Pd2InSb (Pmn2_1, no. 31), (100) surface plane, 3.9 Å film by r²SCAN (remark: doubtful: it includes the strain energy of another functional's geometry) → surface energy per unit area 0.85 J/m²